DFT results

| Compound | Case | Method | Remark | ¹⁷O C_Q [MHz] | EFG asymmetry parameter η |
|---|---|---|---|---|---|
| amorphous InGaZnO4 of low density (5.24 g/cm³) | O atom (bonded to 1 In, 1 Ga and 2 Zn; 2.95 Å from the defect) at an O vacancy (charge 0; the missing O was bonded to 2 Ga and 1 Zn; nearest metals Zn at 1.4 Å, Ga at 1.7 Å, Ga at 2.8 Å, Ga at 3.6 Å and In at 3.7 Å) | r²SCAN | such values missed their lab check; a learned potential made the glass | 2.70 | 0.70 |